Simulation summary

formula & space group & theory & calculated energy gap [eV] & expt. \\
\hline
Nb5B2Sb & #140 & DFT-r2SCAN & 0.0 & - \\
half-Heusler LiZnAs & F-43m & GW (G0W0@r2SCAN) & 1.7 & band gap = 1.51 eV \\
CaIn2SnO6 & #146 & DFT-r2SCAN & 2.4 & - \\
pyrophanite (MnTiO3) & R-3 & GW (G0W0@r2SCAN) & 3.3 & - \\
Li5InCl8 & #216 & DFT-HSE06 & 3.9 & - \\
K4La3BiO8 & R-3m & DFT-HSE06 & 4.3 & - \\
Ba2ZnS2F2 & #115 & DFT-HSE06 & 3.3 & - \\
Gd2(CN2)NCl & #65 & DFT-HSE06 & 2.9 & - \\
cobalt metaphosphate & #15 & DFT-HSE06 & 4.9 & - \\
CsAg3TiSe4 & P-43m & r2SCAN+rVV10 & 1.4 & - \\
Fr2LiAlP2 & #72 & DFT-HSE06 & 2.0 & - \\
Na4MgNi4O10 & #1 & DFT-HSE06 & 1.9 & - \\